{"formula": "LaYAl2", "sg": "Fm-3m", "case": "Ni_{Al}, 1 in 16", "xc": "PBEsol", "remark": "doubtful", "ΔE_sub [eV]": 0.9}
{"formula": "Y3PdAg2", "sg": "P4/mmm", "case": "Pt_{Pd}, 1 in 4", "xc": "PBEsol", "ΔE_sub [eV]": -0.7}
{"formula": "iron monoaluminide (FeAl)", "sg": "Pm-3m", "case": "W_{Al}, 1 in 16", "xc": "r2SCAN", "remark": "doubtful: the cells may be in different spin or electronic states, so their differences needn't come from the stated change", "ΔE_sub [eV]": -1.0}
{"formula": "Mg2Sc2Pd3Pt9", "sg": "I4/mmm", "xc": "PBEsol", "E_f [eV per atom]": -0.8}
{"formula": "LaCu3Ge2", "sg": "P6_3/mmc", "xc": "PBEsol", "mean atomic volume [Å^3/atom]": 17}
{"formula": "GaAl2N2P", "sg": "P1", "xc": "HISS", "theoretical maximum gap around the Fermi energy [eV]": 1.142, "theoretical HOMO-LUMO gap [eV]": 1.142}
{"formula": "BaSrBi4O8", "sg": "Cm", "xc": "r2SCANh", "remark": "doubtful: it includes the strain energy of another functional's geometry", "ΔH_mix relative to SrBi2O4 (C2/m) and BaBi2O4 (C2/m) [meV atom⁻¹]": 3.680}
{"formula": "ZrV2Ga4", "sg": "I4/mmm", "xc": "HSE06", "D(E) averaged from about 0.2 eV below to about 0.2 eV above EF [states/eV per atom]": 0.251}
{"formula": "Sc2VRh5B2", "sg": "P4/mbm", "case": "neutral Rh-on-V antisite, 40-atom cell, from the pure elements", "xc": "PET-OMat-S (machine-learned potential)", "defect formation enthalpy ΔHf [eV]": 0.4}
{"formula": "Ta2AlO6(100) surface", "sg": "P4_2/mnm", "case": "9.3 Å film", "xc": "HSE06", "theoretical VBM–CBM gap [eV]": 1.8}
{"formula": "TiRuAl2", "sg": "F-43m", "case": "neutral Ti_{Ru}, 32-atom cell, from the pure elements", "xc": "SevenNet-l3i5 (machine-learned potential)", "defect formation enthalpy ΔHf [eV]": 0.7}
{"formula": "Cs2RbMnO4(100) surface", "sg": "Imm2", "case": "12.5 Å film", "xc": "HISS", "ionization potential (IP) [eV]": 5.2}
{"formula": "Ga5AlN2As4", "sg": "Cm", "case": "S_{N} (site 1 of 2), 1 in 6", "xc": "MACE-MPA-0 (machine-learned potential)", "ΔE_sub [eV]": -1.3}
{"formula": "Pt3Ga(101) surface", "sg": "I4/mcm", "case": "6.7 Å film", "xc": "r2SCAN+SOC", "D(E) averaged from about 0.2 eV below to about 0.2 eV above EF [states/eV per atom]": 0.740}
{"formula": "PtAg3Zn4", "case": "(110) surface slab, about 8 Å thick, with Au for the outermost Ag", "xc": "PBEsol", "average nearest-neighbor distance ⟨dNN⟩ [angstrom]": 2.647, "vertical distance between the top and bottom atoms [angstrom]": 6.460, "nearest-neighbour distance from a substitution site to the rest of the slab [angstrom]": 2.641}
{"formula": "Co3AgCu3", "sg": "R3m", "case": "(11-20) surface, 3.8 Å film", "xc": "PBEsol", "WF [eV]": 4.5}
{"formula": "Ti3MoN2", "sg": "C2/m", "xc": "PBEsol", "bulk modulus B [GPa]": 210}
{"formula": "Au3In4Sn2", "sg": "P-3m1", "xc": "r2SCAN", "D(E) averaged from about 0.4 eV below to about 0.4 eV above EF [states/eV per atom]": 0.334}
{"formula": "Pb5STe4", "sg": "Immm", "xc": "PBEsol", "E_f [eV per atom]": -0.4}
{"formula": "Ta5Pd", "sg": "Cmmm", "xc": "optPBE-vdW", "mean atomic volume [Å^3/atom]": 18}
{"formula": "Mg2LaPd2(100) surface", "sg": "I4/mmm", "case": "8.2 Å film", "xc": "optB88-vdW", "remark": "doubtful: it includes the strain energy of another functional's geometry", "surface energy [J/m^2]": 1.1}
{"formula": "AgCuF3(100) surface", "sg": "Pnma", "case": "11.1 Å film", "xc": "HSE06", "remark": "doubtful", "ionization potential (IP) [eV]": 7.5}
{"formula": "B2 VRu", "sg": "Pm-3m", "case": "In_{V}, 25% In", "xc": "r2SCAN+SOC", "D(E) averaged from about 0.4 eV below to about 0.4 eV above EF [states/eV per atom]": 0.709, "cell spin magnetic moment [Bohr magnetons]": 1.827, "maximum local spin moment [Bohr magnetons]": 0.891, "maximum absolute local orbital moment [Bohr magnetons]": 0.014}
{"formula": "GaS", "sg": "Pnnm", "case": "(100) surface, 10.4 Å film", "xc": "r2SCAN", "surface energy [J/m^2]": 0.2}